First-principles data

cubic ZnS (F-43m) with Br at 3.12% of the S positions and a dopant density of 8.0 × 10²⁰ /cm³, periodically doped with neutral impurities, r2SCAN cell parameters from before doping, excluding SOC by HSE06 on r2SCAN geometries (remark: this method missed its lab check; the sampled k-points may miss some valleys) → conduction-electron optical mass m_opt 0.422 m_0, unscreened Drude plasma energy 1.61 eV
cubic BN (F-43m) with O/(O+N) = 1.56% (1.3×10²¹ cm⁻³), periodically doped with neutral impurities, r2SCAN cell parameters from before doping, excluding SOC by r²SCAN (remark: the same calculation in HSE06 missed its lab check; the mass is rough, as the band is strongly mixed) → conduction-electron optical mass m_opt 0.430 m_0, unscreened Drude plasma energy 2.07 eV
substitutionally Mo-doped Zn2SnO4 (P4122) (12.5% of Zn sites, 3.1×10²¹ cm⁻³), ordered neutral dopants, site CN = 6 (O neighbors), undoped-host lattice (r2SCAN), w/o SOC by r²SCAN (remark: the same calculation in HSE06 missed its lab check) → conduction-electron optical mass m_opt 0.661 m_0, unscreened Drude plasma energy 2.54 eV
InSb (F-43m) with Sn on 3.12% of the In sites (4.5×10²⁰ cm⁻³), periodic array of neutral dopants, at the undoped r2SCAN+rVV10 lattice, no spin-orbit coupling by TASK on r2SCAN geometries (remark: the same calculation in HSE06 missed its lab check; the sampled k-points may miss some valleys) → conduction-electron optical mass m_opt 0.179 m_0, unscreened Drude plasma energy 1.86 eV